DFT results

| compound | symmetry | system | functional | remark | result |
|---|---|---|---|---|---|
| Ga3Al3Rh4Ir2 | Pmmm, #47 | under uniaxial strain of +1.6% in the [100] direction | v2-sregTM | - | calculated band gap 0.00 eV |
| NiPtBa2Sb2 | P-6m2, #187 | - | HSE06 | without LO-TO splitting | maximum zone-center phonon frequency (no LO-TO splitting) 193 1/cm |